Computed values

coherent, periodic (001) multilayer of perovskite-phase SrTiO3 and LaScO3, unstressed stack of alternating 1- and 1-cation-plane slabs, Pc | r2SCAN+rVV10 (remark: not checked against measurements) | ECoN(La): 7.9 | maximum displacement d_max of La from its ideal site: 0.22 angstrom | ⟨Ti–X⟩ bond length: 1.948 angstrom | smallest nearest-neighbor distance around Ti: 1.883 angstrom | ECoN(Ti): 5.5 | maximum displacement d_max of Ti from its ideal site: 0.15 angstrom
Ruddlesden-Popper Sr4Ti3O10 in which La occupies 2 of the Sr sites and Sc occupies 2 of the Ti sites in each 2-formula-unit cell, lowest-energy config. found, stress σ = 0, s.g. P1 | r2SCAN+rVV10 (remark: not checked against measurements; the Ruddlesden-Popper cell can't hold tilts that may lower it) | ECoN(La): 8.7 | maximum displacement d_max of La from its ideal site: 0.04 angstrom | ⟨Sc–X⟩ bond length: 2.068 angstrom | smallest nearest-neighbor distance around Sc: 2.039 angstrom | ECoN(Sc): 6 | maximum displacement d_max of Sc from its ideal site: 0.10 angstrom